Simulation summary

* amorphous In-Zn oxide (In:Zn = 2:1), In atom (bonded to 6 O; 3.67 Å from the defect) at an O vacancy (charge +2; the missing O was bonded to 2 In and 2 Zn; nearest metals Zn at 2.1 Å, In at 2.4 Å, Zn at 2.5 Å, In at 2.7 Å and In at 3.2 Å): HSE06 on r2SCAN geometries (remark: such values missed their lab check, which had only other elements; a learned potential made the glass) QCC C_Q for In-115 114 MHz
* amorphous InGaZnO4 of low density (5.53 g/cm³), In atom (with a share of the trapped electrons; neighbours O at 2.12, 2.18, 2.25 and 2.41 Å; nearest metal In at 2.84 Å; 1.97 Å from the defect) at an O vacancy with one H 2.5 Å away (charge -1; as H on metal; the missing O was bonded to 4 In; the metals nearest to the vacant site are In at 1.9 Å, In at 2.0 Å, In at 2.5 Å, In at 2.7 Å and Ga at 3.6 Å): LAK on r2SCAN geometries (remark: such values missed their lab check, which had only other elements; a learned potential made the glass; metals trap two of the electrons, and in HSE06 such forms are almost never as stable as charge +1; includes a lasting rearrangement of the glass) QCC C_Q for In-115 -273 MHz, asymmetry parameter η of the electric field gradient tensor 0.84
* amorphous In-Ga-Zn-O (In:Ga:Zn = 4:1:1), In atom (bonded to 6 O; 3.32 Å from the defect) at an O vacancy with one H 4.1 Å away (charge -1; as H on metal; the missing O was bonded to 3 In and 1 Ga; the metals nearest to the vacant site are In at 1.6 Å, In at 1.7 Å, In at 2.5 Å, In at 3.3 Å and In at 3.4 Å): LAK on r2SCAN geometries (remark: such values missed their lab check, which had only other elements; a learned potential made the glass; it may ionize in a larger cell; metals trap two of the electrons, and in HSE06 such forms are almost never as stable as charge +1) QCC C_Q for In-115 273 MHz
* a-InGaO (In:Ga = 2:1), In atom (bonded to 6 O at 2.05 to 2.32 Å), defect-free, quenched sample 4: DFT (r2SCAN) (remark: such values missed their lab check, which had only other elements; a learned potential made the glass) QCC C_Q for In-115 -195 MHz, asymmetry parameter η of the electric field gradient tensor 0.63
* a-InGaO (In:Ga = 3:1), In atom (bonded to 5 O at 2.08 to 2.25 Å), defect-free, quenched sample 7: HSE06 on r2SCAN geometries (remark: such values missed their lab check, which had only other elements; a learned potential made the glass) QCC C_Q for In-115 330 MHz
* a-InZnO (In:Zn = 5:1), In atom (bonded to 5 O; 3.83 Å from the defect) at an O vacancy (charge 0; the missing O was bonded to 1 In and 2 Zn; nearest metals Zn at 1.6 Å, Zn at 1.6 Å, In at 1.8 Å, In at 3.1 Å and In at 3.6 Å): HSE06 on r2SCAN geometries (remark: such values missed their lab check, which had only other elements; a learned potential made the glass; the sign means little, as η is near 1) QCC C_Q for In-115 159 MHz
* a-InZnO (In:Zn = 1:1), In atom (bonded to 5 O; to 6 O without the defect; 2.05 Å from the defect) at an O vacancy (charge 0; the missing O was bonded to 2 In and 2 Zn; nearest metals In at 1.7 Å, In at 2.0 Å, Zn at 2.1 Å, Zn at 2.5 Å and In at 3.6 Å): DFT (r2SCAN) (remark: such values missed their lab check, which had only other elements; a learned potential made the glass) QCC C_Q for In-115 161 MHz, asymmetry parameter η of the electric field gradient tensor 0.70
* a-InGaO (In:Ga = 1:5), In atom (bonded to 5 O; 3.98 Å from the defect) at an O vacancy holding one H (charge +1; as H on metal; the missing O was bonded to 1 In and 2 Ga; nearest metals Ga at 1.7 Å, Ga at 1.8 Å, In at 2.6 Å, Ga at 3.3 Å and In at 3.7 Å): HSE06 on r2SCAN geometries (remark: such values missed their lab check, which had only other elements; a learned potential made the glass) QCC C_Q for In-115 199 MHz
* am-In₂O₃, In atom (bonded to 5 O at 2.03 to 2.18 Å), defect-free, quenched sample 6: HSE06 on r2SCAN geometries (remark: such values missed their lab check, which had only other elements; a learned potential made the glass) QCC C_Q for In-115 96 MHz
* amorphous In-Ga-Zn-O (In:Ga:Zn = 2:1:3), In atom (with a share of the trapped electrons; neighbours O at 2.18, 2.20, 2.27 and 2.34 Å; nearest metal Zn at 2.80 Å; 4.44 Å from the defect) at interstitial H (charge -1; as a hydroxyl; nearest metals Zn at 2.3 Å, Zn at 2.3 Å, Zn at 2.5 Å, Zn at 2.6 Å and Zn at 2.8 Å): DFT (r2SCAN) (remark: such values missed their lab check, which had only other elements; a learned potential made the glass; metals trap two of the electrons, and in HSE06 such forms are almost never as stable as charge +1; includes a lasting rearrangement of the glass) QCC C_Q for In-115 -201 MHz, asymmetry parameter η of the electric field gradient tensor 0.28
* a-InGaO (In:Ga = 1:1), In atom (bonded to 5 O; to 4 O without the defect; 2.58 Å from the defect) at interstitial H (charge -1; as a hydroxyl; nearest metals Ga at 2.3 Å, Ga at 2.5 Å, In at 2.6 Å, Ga at 2.6 Å and In at 2.9 Å): DFT (r2SCAN) (remark: such values missed their lab check, which had only other elements; a learned potential made the glass; metals trap two of the electrons, and in HSE06 such forms are almost never as stable as charge +1; includes a lasting rearrangement of the glass) QCC C_Q for In-115 233 MHz, asymmetry parameter η of the electric field gradient tensor 0.30
* amorphous In-Ga-Zn-O (In:Ga:Zn = 3:2:1), In atom (bonded to 6 O; 3.64 Å from the defect) at an O vacancy holding one H (charge +1; as H on metal; the missing O was bonded to 1 In, 1 Ga and 1 Zn; nearest metals Ga at 1.8 Å, In at 2.1 Å, Zn at 2.3 Å, Ga at 3.1 Å and In at 3.7 Å): HSE06 on r2SCAN geometries (remark: such values missed their lab check, which had only other elements; a learned potential made the glass) QCC C_Q for In-115 -95 MHz
* amorphous In-Ga-Zn-O (In:Ga:Zn = 2:3:1), In atom (bonded to 5 O; 3.14 Å from the defect) at an O vacancy (charge +2; the missing O was bonded to 1 In and 2 Ga; nearest metals Ga at 2.2 Å, In at 2.2 Å, Ga at 2.8 Å, Zn at 3.0 Å and In at 3.1 Å): HSE06 on r2SCAN geometries (remark: such values missed their lab check, which had only other elements; a learned potential made the glass; the sign means little, as η is near 1) QCC C_Q for In-115 -165 MHz
* amorphous In-Ga-Zn-O (In:Ga:Zn = 1:4:1), In atom (bonded to 6 O; 3.98 Å from the defect) at an O vacancy holding one H (charge -1; as H on metal; the missing O was bonded to 3 Ga; nearest metals Ga at 1.5 Å, Ga at 2.1 Å, Ga at 2.4 Å, Ga at 3.7 Å and Ga at 3.8 Å): LAK on r2SCAN geometries (remark: such values missed their lab check, which had only other elements; a learned potential made the glass; metals trap two of the electrons, and in HSE06 such forms are almost never as stable as charge +1) QCC C_Q for In-115 226 MHz
* amorphous In-Ga-Zn-O (In:Ga:Zn = 3:1:1), In atom (bonded to 4 O and 1 H; to 5 O without the defect; 1.97 Å from the defect) at an O vacancy holding one H (charge -1; as H on metal; the missing O was bonded to 3 In and 1 Zn; nearest metals In at 2.0 Å, Zn at 2.2 Å, In at 2.3 Å, In at 2.3 Å and Ga at 3.0 Å): LAK on r2SCAN geometries (remark: such values missed their lab check, which had only other elements; a learned potential made the glass; it may ionize in a larger cell; metals trap two of the electrons, and in HSE06 such forms are almost never as stable as charge +1; includes a lasting rearrangement of the glass; the sign means little, as η is near 1) QCC C_Q for In-115 182 MHz
* amorphous In-Ga-Zn-O (In:Ga:Zn = 10:1:1), In atom (bonded to 6 O; 2.80 Å from the defect) at an O vacancy with one H 3.1 Å away (charge -1; as H on metal; the missing O was bonded to 4 In; the metals nearest to the vacant site are In at 1.7 Å, In at 1.9 Å, In at 2.2 Å, In at 3.1 Å and In at 3.7 Å): HSE06 on r2SCAN geometries (remark: such values missed their lab check, which had only other elements; a learned potential made the glass; it may ionize in a larger cell; metals trap two of the electrons, and in HSE06 such forms are almost never as stable as charge +1) QCC C_Q for In-115 339 MHz